First-principles data

We ran rev-vdW-DF2 on Ru(Me-amd)(CO)2 adsorbed on Ru(10-15) precovered with 23.6 B per nm² (1.69 nm² cell, Me-amd: N,N'-dimethylacetamidinate) (remark: the search may have missed a lower arrangement of the layer) and found that its nearest surface B distance from adsorbate Ru is 2.22 Å, its d_min(Ru_ads-Ru_surf) is 2.74 Å, its nearest surface B distance from adsorbate N is 1.48 Å, its nearest surface B distance from adsorbate C is 1.61 Å, its nearest surface Ru distance from adsorbate C is 2.03 Å and its d_max(Ru-N) within the adsorbate is 2.18 Å.